[r²SCAN] hexagonal Au6LaSr2 (space group P6/mmm, No. 191): B_0 = 67 GPa
[r²SCAN] rhombohedral AlO6Sc3 (space group R-3, No. 148): B_0 = 194 GPa
[r²SCAN] orthorhombic OsSi2 (space group Cmce, No. 64): B_0 = 221 GPa
[r²SCAN] trigonal NZr6 (space group P-31m, No. 162): B_0 = 111 GPa